bcc In, (110) surface, 10.8-Å-thick slab by PBE+D3 (remark: doubtful: it includes the strain energy of another functional's geometry) -> surface energy 0.46 J/m2 [observed: In (I4/mmm): mean surface energy 0.63 J/m² (generally measured just below melting point)]
Ag2O3 (Fdd2), (010) surface, 12.9-Å-thick slab by PBE+D3 (remark: doubtful: it includes the strain energy of another functional's geometry) -> surface energy 1.32 J/m2
Ga2AlSb3 (P3m1), (11-20) surface, 6.6 Å film by r²SCAN -> surface energy 0.62 J/m2
MnP-type PdGe, (001) surface, 12.4-Å-thick slab by r2SCAN+D3(BJ)-ATM -> surface energy 1.55 J/m2
CoPtAl2 (P4/mmm), (110) surface, 8.5-Å-thick slab by r²SCAN (remark: doubtful: it includes the strain energy of another functional's geometry) -> surface energy 1.67 J/m2
LaPd2Ge2 (I4/mmm), (100) surface, 6.5-Å-thick slab by r²SCAN (remark: doubtful: it includes the strain energy of another functional's geometry) -> surface energy 1.31 J/m2
Co3Au (Pm-3m), (111) surface, 4.2-Å-thick slab by MACE-MPA-0 (machine-learned potential) -> surface energy 1.42 J/m2
hcp Ru, (0001) surface, 8.6-Å-thick slab by RPBE -> surface energy 2.43 J/m2
rocksalt PbS, (001) surface, 15.0-Å-thick slab by PET-OMat-S (machine-learned potential) -> surface energy 0.20 J/m2
NaN3 (C2/m), (100) surface, 8.9 Å film by GGA-PBEsol -> surface energy 0.15 J/m2
Sc2In (P6_3/mmc), (11-20) surface, 10.0-Å-thick slab by GGA-PBEsol -> surface energy 1.27 J/m2
LaB6 (Pm-3m), (111) surface, 7.2-Å-thick slab by LDA (remark: doubtful: it includes the strain energy of another functional's geometry) -> surface energy 1.96 J/m2
MnP-type NiSi (Pnma), (001) surface, 5.5 Å film by GGA-PBE -> surface energy 1.84 J/m2
Pb3S2Se (P-3m1), (11-20) surface, 4.2 Å film by PW91 (remark: doubtful: it includes the strain energy of another functional's geometry) -> surface energy 0.17 J/m2
Cd2PI (R3m), (11-20) surface, 6.5 Å film by LDA (remark: doubtful: it includes the strain energy of another functional's geometry) -> surface energy 0.43 J/m2
zincblende TlBi, (110) surface, 4.8-Å-thick slab by GGA-PBEsol -> surface energy 0.22 J/m2
AlSb (I-4m2), (100) surface, 13.7-Å-thick slab by GGA-PBE -> surface energy 0.44 J/m2
TiCo2Be (Fm-3m), (110) surface, 7.9-Å-thick slab by r²SCAN (remark: doubtful: it includes the strain energy of another functional's geometry) -> surface energy 2.88 J/m2
HfGeO4 (Cmmm), (100) surface, 9.8 Å film by CHGNet 0.3.0+D3(BJ) (machine-learned potential) -> surface energy 1.13 J/m2
MgZn3O4 (Cm), (010) surface, 4.9-Å-thick slab by PBE+D3(BJ) (remark: doubtful: it includes the strain energy of another functional's geometry) -> surface energy 1.40 J/m2
FeIr3 (Pm-3m), (111) surface, 8.7-Å-thick slab by GGA-PBE (remark: doubtful: it includes the strain energy of another functional's geometry) -> surface energy 2.30 J/m2
hexagonal InN, (10-10) surface, 12.4-Å-thick slab by r²SCAN (remark: doubtful: it includes the strain energy of another functional's geometry) -> surface energy 1.39 J/m2
ScAlN2 (P3m1), (11-20) surface, 8.4-Å-thick slab by GGA-PBEsol (remark: doubtful: it includes the strain energy of another functional's geometry) -> surface energy 1.54 J/m2
CrB (Cmcm), (001) surface, 15.9-Å-thick slab by GGA-PBEsol -> surface energy 4.33 J/m2